YSbO4 (space group P-1) by r²SCAN -> ε(0) 14
layered LiCrO2 (space group R-3m) by r2SCAN+U and HSE06 -> ε(0) 13
Ba1 O4 Sb2 (space group C2/m, #12) by r2SCAN and r2SCAN+rVV10 -> ε(0) 26
Be2 Ge1 O7 Sm2 (space group P-42_1m, #113) by r²SCAN -> ε(0) 11
yttrium manganese chromium oxide Y2MnCrO6 (space group P2_1/c, #14) by r2SCAN+U and HSE06 -> ε(0) 16
huntite CaMg3(CO3)4 by r²SCAN -> ε(0) 8
yttrium tungsten nitride YWN3 (space group C2/c, #15) by r²SCAN -> ε(0) 15
ErSeI (space group Pmmn) by r2SCAN and r2SCAN+rVV10 -> ε(0) 10
sodium zirconium selenide Na2ZrSe3 (space group C2/m, #12) by r²SCAN -> ε(0) 20
strontium silver sulfide SrAg2S2 (space group P-3m1, #164) by r²SCAN -> ε(0) 14
potassium chromium oxide K2Cr2O7 (space group C2/c, #15) by r²SCAN -> ε(0) 6
F6 Si1 Sr1 (space group R-3m, #166) by r²SCAN (remark: has imaginary modes) -> ε(0) 8
GeTe2F12 (space group Pnnm) by r²SCAN -> ε(0) 7
O2 Se1 Sm2 (space group P-3m1, #164) by r²SCAN -> ε(0) 14
strontium calcium iridium oxide Sr2CaIrO6 (space group P2_1/c, #14) by r2SCAN and HSE06 -> ε(0) 16
CuNi2AsO6 (space group R3) by r2SCAN+U and HSE06 -> ε(0) 18
BaAl2Si2O8 (space group P21/c) by r²SCAN -> ε(0) 6 [experimental value: BaAl2Si2O8 (phase not stated): static permittivity = 6.36 (ceramic, at microwave frequency)]
zinc beryllium selenide ZnBeSe2 (space group P-4m2, #115) by r²SCAN -> ε(0) 9
breathing pyrochlore CuInCr4S8 by r2SCAN and PBEsol+U -> ε(0) 13
Ba2 Mn1 Se2 Te1 (space group Pnma, #62) by r2SCAN+rVV10 and PBEsol+U -> ε(0) 12
Sb1 Sc1 Te3 (space group Pnma, #62) by r2SCAN and r2SCAN+rVV10 -> ε(0) 27
thallium copper thorium selenide TlCuThSe3 (space group Cmcm, #63) by r2SCAN and r2SCAN+rVV10 -> ε(0) 19
O3-KCrS2 by r2SCAN and HSE06 -> ε(0) 9
Se2 Si1 (space group I-42d, #122) by r2SCAN and r2SCAN+rVV10 -> ε(0) 8